Calculated properties

Compound & System & Method & Near-Fermi-level density of states (DOS, window half-width ≈ 0.2 eV) [states/eV per atom] & Fermi-surface average of v$_F$ [10⁵ m/s] \\
\hline
rock-salt GaTe & +1% axial strain in the [110] direction & vdW-DF3-opt1 & 0.409 & 11.20 \\